DFT results

With AM05, we obtain for monoclinic Ge2NPO (010) (Cc) (d_slab = 12.4 Å) a calculated lowest direct band-gap energy E_dir of 1.391 eV.
With rSCAN, we obtain for monoclinic ZrTiPt2Te8 (P2/m) a density of states within about 0.4 eV of the Fermi energy of 0.367 states/eV per atom.